Calculated properties

1. triclinic AlHF2 (P-1): r²SCAN formation energy per atom -2.57 eV/atom
2. rhombohedral B2CN2 (R3m): r²SCAN computed smallest direct band-gap energy E_g,dir 6.59 eV
3. orthorhombic K2ZnO2 (Ibam): r²SCAN atomic volume 16.7 Å3/atom
4. half-Heusler MgCuSn: r²SCAN net magnetization 0.00 μ_B/atom
5. hexagonal CeNiSi (P63/mmc): r²SCAN atomic volume 18.6 Å3/atom
6. hexagonal Sm6PdCd2 (P-62m): r²SCAN (remark: 4f moments left out; the magnetic order is undecided) net magnetization 0.05 μ_B/atom
7. trigonal TmCuTe2 (P3m1): r2SCAN+rVV10 formation energy per atom -1.01 eV/atom
8. AcIrGaSn2 (P4/nmm), no spin: r²SCAN atomic volume 24.9 Å3/atom